DFT results

Pnnm RuSb2(010) with a P63mc BeO(10-10) overlayer
functional: r²SCAN+rVV10 with HSE06 band edges
VBO (BeO relative to RuSb2): -3.13 eV
CBO (BeO relative to RuSb2): 5.94 eV

I-42d ZnCN2(110) with a F-43m GaAs(110) overlayer
functional: r²SCAN+rVV10 with HSE06 band edges
VBO (GaAs relative to ZnCN2): 1.96 eV
CBO (GaAs relative to ZnCN2): -1.65 eV

F-43m AgI(110) with a Fm-3m KBr(110) overlayer, coincidence cell 2
functional: r²SCAN+rVV10 with HSE06 band edges
VBO (KBr relative to AgI): -1.70 eV
CBO (KBr relative to AgI): 1.54 eV

Fm-3m Rb2Te(111) on P-3m1 SrMg2N2(0001)
functional: r²SCAN+rVV10 with HSE06 band edges
VBO (Rb2Te relative to SrMg2N2): -1.38 eV
CBO (Rb2Te relative to SrMg2N2): -1.80 eV

P4/nmm AcOCl(001) with a P63/mmc LaSeF(10-10) overlayer
functional: r²SCAN+rVV10 with HSE06 band edges
VBO (LaSeF relative to AcOCl): 2.24 eV
CBO (LaSeF relative to AcOCl): -1.00 eV

F-43m CdTe(100) with a P42/mnm MgF2(100) overlayer, coincidence cell 2
functional: r²SCAN+rVV10 with HSE06 band edges
VBO (MgF2 relative to CdTe): -5.98 eV
CBO (MgF2 relative to CdTe): 2.36 eV

Fd-3m Si(110) with a P63mc ZnO(11-20) overlayer, coincidence cell 4
functional: r²SCAN+rVV10 with HSE06 band edges
VBO (ZnO relative to Si): -2.30 eV
CBO (ZnO relative to Si): -0.890 eV
measured: the interface of ZnO with Si: valence band offset = 3.37 eV (Si's edge is the higher, film, B-doped hydrogenated microcrystalline Si on Al-doped ZnO, corrected for band bending, hard X-ray photoelectron spectroscopy)

Pbam PbZrO3(011) with a P42/mnm TiO2(100) overlayer
functional: r²SCAN+rVV10 with HSE06 band edges
VBO (TiO2 relative to PbZrO3): -0.863 eV
CBO (TiO2 relative to PbZrO3): -1.02 eV

Fm-3m MgO(100) on Ia-3 Gd2O3(110)
functional: r²SCAN+rVV10 with HSE06 band edges
remark: 4f levels left out
VBO (MgO relative to Gd2O3): -0.111 eV
CBO (MgO relative to Gd2O3): 1.19 eV

F-43m ScNiBi(110) with a Fm-3m KCl(110) overlayer, coincidence cell 2
functional: r²SCAN+rVV10 with HSE06 band edges
VBO (KCl relative to ScNiBi): -5.92 eV
CBO (KCl relative to ScNiBi): 0.468 eV

Fd-3m Bi2Sn2O7(110) with a F-43m CdSe(110) overlayer
functional: r²SCAN+rVV10 with HSE06 band edges
VBO (CdSe relative to Bi2Sn2O7): 1.26 eV
CBO (CdSe relative to Bi2Sn2O7): -0.857 eV

P42/nmc ZrO2(001) with a P63mc CdSe(11-20) overlayer
functional: r²SCAN+rVV10 with HSE06 band edges
VBO (CdSe relative to ZrO2): 2.39 eV
CBO (CdSe relative to ZrO2): -1.84 eV

F-43m ZnS(110) with a P31c Si3N4(10-10) overlayer
functional: r²SCAN+rVV10 with HSE06 band edges
VBO (Si3N4 relative to ZnS): -0.496 eV
CBO (Si3N4 relative to ZnS): 2.24 eV

P42/mnm ZnF2(100) with a P42/mnm TiO2(100) overlayer, coincidence cell 3
functional: r²SCAN+rVV10 with HSE06 band edges
VBO (TiO2 relative to ZnF2): 2.34 eV
CBO (TiO2 relative to ZnF2): -0.443 eV

Pnma PbBr2(101) with a F-43m InSb(110) overlayer, coincidence cell 2
functional: r²SCAN+rVV10 with HSE06 band edges
VBO (InSb relative to PbBr2): 2.83 eV
CBO (InSb relative to PbBr2): -0.599 eV

I4/mcm KInTe2(100) with a Fm-3m LiCl(100) overlayer, coincidence cell 2
functional: r²SCAN+rVV10 with HSE06 band edges
VBO (LiCl relative to KInTe2): -2.32 eV
CBO (LiCl relative to KInTe2): 3.97 eV

C2/m MnPS3(001) with a P-3m1 MgO2H2(0001) overlayer
functional: r²SCAN+rVV10 with HSE06 band edges
VBO (MgO2H2 relative to MnPS3): 1.20 eV
CBO (MgO2H2 relative to MnPS3): 4.75 eV

P-3m1 CaMg2N2(0001) with a P-3m1 MgCl2(0001) overlayer
functional: r²SCAN+rVV10 with HSE06 band edges
VBO (MgCl2 relative to CaMg2N2): -5.99 eV
CBO (MgCl2 relative to CaMg2N2): -2.29 eV

Cmcm CaPtO3(110) with a Fm-3m SrO(100) overlayer
functional: r²SCAN+rVV10 with HSE06 band edges
VBO (SrO relative to CaPtO3): 0.368 eV
CBO (SrO relative to CaPtO3): 2.03 eV

F-43m BeS(110) with a Pnma LaBO3(101) overlayer
functional: r²SCAN+rVV10 with HSE06 band edges
VBO (LaBO3 relative to BeS): -0.754 eV
CBO (LaBO3 relative to BeS): 1.90 eV

R-3c AlF3(01-12) with a P63mc AlN(10-10) overlayer
functional: r²SCAN+rVV10 with HSE06 band edges
VBO (AlN relative to AlF3): 4.26 eV
CBO (AlN relative to AlF3): -0.838 eV

Fm-3m Li2S(110) on P4mm PbTiO3(100)
functional: r²SCAN+rVV10 with HSE06 band edges
VBO (Li2S relative to PbTiO3): 0.612 eV
CBO (Li2S relative to PbTiO3): 2.08 eV

P63/mmc WS2(0001) with a P3121 GaPO4(0001) overlayer
functional: r²SCAN+rVV10 with HSE06 band edges
VBO (GaPO4 relative to WS2): -2.75 eV
CBO (GaPO4 relative to WS2): 2.46 eV

F-43m BeTe(110) with a Fm-3m AgCl(100) overlayer
functional: r²SCAN+rVV10 with HSE06 band edges
VBO (AgCl relative to BeTe): -2.19 eV
CBO (AgCl relative to BeTe): -2.21 eV